Calculated properties

With transition-state theory on RPBE//r²SCAN+rVV10, we obtain for the etch step (*Ge)GeH2F + H(g) → *Ge• + GeH3F(g) (H• breaking the last Ge-Ge back bond) on Ge(111) with a full layer of H, one on each top Ge atom (1.25 nm² cell) (remark: r2SCAN+rVV10 missed its lab check on barriers; semilocal DFT tends to lower or remove radicals' barriers) a log10 of the reaction rate per free site (s⁻¹) from the gas at 1 Torr and 25 °C of 2.1, a log10 of the reaction rate per free site (s⁻¹) from the gas at 1 Torr and 250 °C of 3.4 and a log10 of the reaction rate per free site (s⁻¹) from the gas at 1 Torr and 600 °C of 4.2.
Calculations on the etch step (*O)SiF3 + H(g) → *O• + SiHF3(g) (H• breaking the last Si-O back bond, from the Si side; once the site has reacted with 1 HF) on F-covered SiO₂(0001) (α-quartz, 9.7 F/nm²) (1.44 nm² cell) with transition-state theory on rev-vdW-DF2//r²SCAN+rVV10 (remark: r2SCAN+rVV10 missed its lab check on barriers; a lower path may exist; semilocal DFT tends to lower or remove radicals' barriers) yield a log10 of the reaction rate per free site in s⁻¹ from the gas phase at 1 Torr and 25 °C of -24.6, a log10 of the reaction rate per free site in s⁻¹ from the gas phase at 1 Torr and 250 °C of -11.8 and a log10 of the reaction rate per free site in s⁻¹ from the gas phase at 1 Torr and 600 °C of -5.1.
With transition-state theory on HSE06-D3(BJ)//r²SCAN+rVV10 with a ωB97M-V cluster correction, we obtain for the etch step (*Si)SiF3 + Br(g) → *Si• + SiBrF3(g) (Br• breaking the last Si-Si back bond; once the site has reacted with 2 F2) on Si(100)-(2×1) surface with every surface dimer terminated by one F per atom (1.18 nm² cell) (remark: r2SCAN+rVV10 missed its lab check on barriers; a barrierless path may exist; its electronic state is in doubt; semilocal DFT tends to lower or remove radicals' barriers; without the halogen atom's spin-orbit coupling) a log10 of the reaction rate per free site (s⁻¹) from the gas at 1 Torr and 25 °C of -3.8, a log10 of the reaction rate per free site (s⁻¹) from the gas at 1 Torr and 250 °C of -0.4 and a log10 of the reaction rate per free site (s⁻¹) from the gas at 1 Torr and 600 °C of 1.4.
With transition-state theory on RPBE//r²SCAN+rVV10, we obtain for the reaction N-Zr(NH2)(NMe2)2* + NH3 → N-Zr(NH2)2(NMe2)* + HNMe2 (co-reactant's ligand exchange; following N-H* + Zr(NMe2)4 → N-Zr(NMe2)3* + HNMe2 and then N-Zr(NMe2)3* + NH3 → N-Zr(NH2)(NMe2)2* + HNMe2; the grafted Zr is bonded to one NH and one NH2 of the surface) on β-Si₃N₄(0001) terminated with 6.0 NH₂ and 6.0 NH groups per nm² (1.50 nm² cell) (remark: r2SCAN+rVV10 missed its lab check on barriers) a log10 of the reaction rate per free site (s⁻¹) from the gas phase at 1 Torr and 100 °C of -4.4, a log10 of the reaction rate per free site (s⁻¹) from the gas phase at 1 Torr and 200 °C of -2.9, a log10 of the reaction rate per free site (s⁻¹) from the gas phase at 1 Torr and 300 °C of -2.0, a log10 of the reaction rate per free site (s⁻¹) from the gas phase at 1 Torr and 400 °C of -1.3, a decadic logarithm of the unimolecular rate constant (s⁻¹) for reaction of the adsorbed complex at 100 °C of 4.1 and a decadic logarithm of the unimolecular rate constant (s⁻¹) for reaction of the adsorbed complex at 200 °C of 6.0.
With transition-state theory on rev-vdW-DF2//r²SCAN+rVV10, we obtain for the reaction SnH4(g) → SnH3* + H* (dissociative adsorption; SnH3 goes to the Ge atom and H to the Sn atom) at neighbouring atoms of two dimers in one row (bare Ge and bare Sn) on clean Ge(001)-(2×1) (2.56 nm² cell) (remark: r2SCAN+rVV10 missed its lab check on barriers; a barrierless path may exist; a lower path may exist; may be too high, as neighbouring dimers tilt alike at a saddle) a log10 of the reaction rate per free site in s⁻¹ from the gas at 1 Torr and 300 °C of -0.8, a log10 of the reaction rate per free site in s⁻¹ from the gas at 1 Torr and 400 °C of -0.2, a log10 of the reaction rate per free site in s⁻¹ from the gas at 1 Torr and 500 °C of 0.2, a log k (base 10, s⁻¹) referenced to the adsorbed state, T = 300 °C of 6.2, a log k (base 10, s⁻¹) referenced to the adsorbed state, T = 400 °C of 7.1 and a log k (base 10, s⁻¹) referenced to the adsorbed state, T = 500 °C of 7.8.
With transition-state theory on rev-vdW-DF2//r²SCAN+rVV10, we obtain for the reaction GeH4(g) → GeH3* + H* (dissociative adsorption; GeH3 goes to the Al atom and H to the As atom) at two bonded surface atoms (bare Al and bare As) on bare AlAs(110) (1.36 nm² cell) (remark: r2SCAN+rVV10 missed its lab check on barriers) a log10 of the reaction rate per free site (s⁻¹) from the gas phase at 1 Torr and 400 °C of -1.3, a log10 of the reaction rate per free site (s⁻¹) from the gas phase at 1 Torr and 550 °C of -0.3, a log10 of the reaction rate per free site (s⁻¹) from the gas phase at 1 Torr and 700 °C of 0.3, a decadic logarithm of the unimolecular rate constant (s⁻¹) for reaction of the adsorbed complex at 400 °C of 5.4, a decadic logarithm of the unimolecular rate constant (s⁻¹) for reaction of the adsorbed complex at 550 °C of 6.7 and a decadic logarithm of the unimolecular rate constant (s⁻¹) for reaction of the adsorbed complex at 700 °C of 7.6.
Calculations on the ligand transfer O* + COF2 → O-COF* + F*, which hands F to a top Ti atom (originally bonded to 5 O) on clean TiO₂(110) (rutile) (1.15 nm² cell) with transition-state theory on rev-vdW-DF2//r²SCAN+rVV10 (remark: not checked against measurements; sensitive to the slab's thickness) yield a log10 of the reaction rate per free site (s⁻¹) from the gas at 1 Torr and 150 °C of 0.5, a log10 of the reaction rate per free site (s⁻¹) from the gas at 1 Torr and 250 °C of 0.3, a log10 of the reaction rate per free site (s⁻¹) from the gas at 1 Torr and 350 °C of 0.2, a common logarithm of the elementary-step rate constant in s⁻¹ at 150 °C, referenced to the adsorbed state of 3.0, a common logarithm of the elementary-step rate constant in s⁻¹ at 250 °C, referenced to the adsorbed state of 4.9 and a common logarithm of the elementary-step rate constant in s⁻¹ at 350 °C, referenced to the adsorbed state of 6.1.
Calculations on the reaction H2Se(g) → SeH* + H* (dissociative adsorption; SeH goes to the Ga atom and H to the As atom) at two bonded surface atoms (bare Ga and bare As) on clean GaAs (110) (1.35 nm² cell) with transition-state theory on rev-vdW-DF2//r²SCAN+rVV10 (remark: r2SCAN+rVV10 missed its lab check on barriers) yield a log10 of the reaction rate per free site in s⁻¹ from the gas at 1 Torr and 400 °C of 2.0, a log10 of the reaction rate per free site in s⁻¹ from the gas at 1 Torr and 550 °C of 2.1, a log10 of the reaction rate per free site in s⁻¹ from the gas at 1 Torr and 700 °C of 2.2, a log k (base 10, s⁻¹) referenced to the adsorbed state, T = 400 °C of 7.6, a log k (base 10, s⁻¹) referenced to the adsorbed state, T = 550 °C of 8.6 and a log k (base 10, s⁻¹) referenced to the adsorbed state, T = 700 °C of 9.3.
With transition-state theory on rev-vdW-DF2//r²SCAN+rVV10, we obtain for the reaction Ga(CH3)3(g) → Ga(CH3)2* + CH3* (dissociative adsorption; Ga(CH3)2 goes to the P atom and CH3 to the In atom) at two bonded surface atoms (bare In and bare P) on (2×2) reconstruction of clean InP(111)A (1.80 nm² cell) (remark: r2SCAN+rVV10 missed its lab check on barriers) a log10 of the reaction rate per free site in s⁻¹ from the gas at 1 Torr and 400 °C of 1.7, a log10 of the reaction rate per free site in s⁻¹ from the gas at 1 Torr and 550 °C of 1.3, a log10 of the reaction rate per free site in s⁻¹ from the gas at 1 Torr and 700 °C of 1.0, a log k (base 10, s⁻¹) referenced to the adsorbed state, T = 400 °C of 10.0, a log k (base 10, s⁻¹) referenced to the adsorbed state, T = 550 °C of 10.3 and a log k (base 10, s⁻¹) referenced to the adsorbed state, T = 700 °C of 10.5.
With transition-state theory on RPBE//r²SCAN+rVV10, we obtain for the reaction O-SiH(NMe2)2* + H2O → O-SiH(NMe2)(OH)* + HNMe2 (co-reactant's ligand exchange; following O-H* + SiH(NMe2)3 → O-SiH(NMe2)2* + HNMe2; the grafted Si is bonded to one O of the surface) on a-InGaZnO₄ (6.9 OH/nm²) (1.16 nm² cell) (remark: r2SCAN+rVV10 missed its lab check on barriers; a higher saddle may lie on the way; one patch of a glass that a learned potential made; this method's largest rise lies between other states) a log10 of the reaction rate per free site (s⁻¹) from the gas phase at 1 Torr and 100 °C of 4.8, a log10 of the reaction rate per free site (s⁻¹) from the gas phase at 1 Torr and 200 °C of 4.2, a log10 of the reaction rate per free site (s⁻¹) from the gas phase at 1 Torr and 300 °C of 3.8, a log10 of the reaction rate per free site (s⁻¹) from the gas phase at 1 Torr and 400 °C of 3.6, a decadic logarithm of the unimolecular rate constant (s⁻¹) for reaction of the adsorbed complex at 100 °C of 11.7 and a decadic logarithm of the unimolecular rate constant (s⁻¹) for reaction of the adsorbed complex at 200 °C of 11.9.
With transition-state theory on RPBE//r²SCAN+rVV10, we obtain for the etch step CF4(g) → CF (on 3 Ta) + 3 F (each on 3 Ta) (CF4 breaking its C-F bond) on clean Ta(110) slab (1.23 nm² cell) (remark: not checked against measurements) a log10 of the reaction rate per free site (s⁻¹) from the gas at 1 Torr and 25 °C of -19.1, a log10 of the reaction rate per free site (s⁻¹) from the gas at 1 Torr and 250 °C of -9.4 and a log10 of the reaction rate per free site (s⁻¹) from the gas at 1 Torr and 600 °C of -4.0.
Calculations on the reaction AlCl3(g) + H* → AlCl2* + HCl(g) (exchange with a surface group; the molecule's Cl atom bonds to the surface group's H atom, and the rest of the molecule stays on the surface) at a surface In atom on H-passivated InN(0001) (H on three top atoms in four, 1.30 nm² cell) with transition-state theory on RPBE//r²SCAN+rVV10 (remark: not checked against measurements) yield a log10 of the reaction rate per free site in s⁻¹ from the gas at 1 Torr and 400 °C of -6.0, a log10 of the reaction rate per free site in s⁻¹ from the gas at 1 Torr and 550 °C of -4.6, a log10 of the reaction rate per free site in s⁻¹ from the gas at 1 Torr and 700 °C of -3.6, a log k (base 10, s⁻¹) referenced to the adsorbed state, T = 400 °C of 0.8, a log k (base 10, s⁻¹) referenced to the adsorbed state, T = 550 °C of 3.0 and a log k (base 10, s⁻¹) referenced to the adsorbed state, T = 700 °C of 4.5.